{"compound": "O vacancy near the interface of SiO₂ on polar 4H-SiC surfaces", "system": "4.0 Å deep in amorphous SiO₂ measured from interface 1, SiO₂ on the (0001) Si face of 4H-SiC, site bonded to 2 Si atoms", "method": "HSE", "remark": "one site in one model; one charge is only metastable; a nearby site is lower; a lower state of another sort isn't counted; this method missed its lab check", "ε(+2/0) − E_VBM, a-SiO₂ [eV]": 2.12, "CTL (+2/0) depth below the a-SiO₂ CBM [eV]": 5.35}